Computed values

According to r2SCAN, GdFeAl4 (space group P21/m, no. 11) has a bulk modulus B_0 of 88 GPa.